DFT results

Formula & Space group & Functional & Remark & Surface energy γ [J m-2] \\
\hline
(10$\bar{1}$1)-oriented Sr$_4$RuO$_6$ surface & R$\bar{3}$c & DFT (r2SCAN) & - & 1.14 \\
(111)-oriented Cr$_3$BO$_6$ surface & Pnma & DFT (r2SCAN) & may be polar & 1.76 \\
(001)-oriented Ba$_4$Ta$_{25}$O$_{40}$ surface & P2/m & DFT (r2SCAN) & - & 0.81 \\
(10$\bar{1}$1)-oriented Y$_3$Pd$_2$ surface & R$\bar{3}$ & r2SCAN+rVV10 & - & 1.21 \\
(001)-oriented LiSrN surface & P4$_2$/mmc & r2SCAN+rVV10 & - & 0.99 \\
(21$\bar{3}$1)-oriented CaCu5-type YNi$_5$ surface & - & DFT (r2SCAN) & - & 2.15 \\
(112)-oriented scheelite-type PbWO$_4$ surface & - & r2SCAN+rVV10 & - & 0.54 \\
(201)-oriented SrZn$_5$ surface & Pnma & DFT (r2SCAN) & - & 0.98 \\